Computed values

RuCuZn2 [No. 123], point defect V_Ru⁰, 32-atom supercell, referenced to the pure elements by PET-MAD-S 1.6 (machine-learned potential) => E_f 0.96 eV
Ca2Ni [Cmcm], (001) surface, 9.9 Å film by DFT-r2SCAN => computed VBM–CBM gap 0.00 eV